Simulation summary

## bare Mo(110) versus amorphous Si3N4 with 4.3 NH2 and 4.3 NH per nm², initial uptake of MoO2Cl2 after the inhibitor trichloro(propyl)silane (100 Pa; a full layer wherever it stays), precursor at 10 Pa
transition-state theory on r²SCAN+rVV10 (no better than guessing on published processes) results
remark: this method missed its lab check on sticking probabilities; first steps on ideal surfaces, not a film's selectivity; one patch of a glass that a learned potential made; the limits are for a further step that takes 1 s or no time; the slab has a lower form; this approach missed its lab check on selectivity; uptake on Mo(110) may be too high; uptake on Si3N4 is rough
lower bound on the base-10 logarithm of the uptake rate on Mo(110) relative to Si₃N₄ at 250 °C: 5.7
lower bound on the base-10 logarithm of the uptake rate on Mo(110) relative to Si₃N₄ at 400 °C: 1.3
upper limit of log10(R_Mo(110)/R_Si₃N₄) for uptake at 250 °C: 9.0
upper limit of log10(R_Mo(110)/R_Si₃N₄) for uptake at 400 °C: 8.0